First-principles data

sodium silver chloride (Na5AgCl6) in C2/m by r²SCAN + spin-orbit coupling => r2SCAN gap with the coupling 3.91 eV
rock-salt scandium bismuthide by r²SCAN+rVV10 => interband ε2 (3 eV) 16, interband ε2 (5 eV) 8.2